DFT results

cubic Y2O3 [Ia-3], Zr on Y's site, charge +1, on the Y site with 6 O at 2.25 to 2.33 Å, atom: Y with 6 O at 2.25 to 2.37 Å, 3.5 Å from the defect / PBEsol ΔSCF on r2SCAN geometries (remark: such values missed their lab check, which had only other elements) / yttrium 3d core-electron binding energy minus its value at the same site in the defect-free lattice: 0.34 eV / Y 3d core-level shift with respect to the site-averaged pristine bulk value: 0.42 eV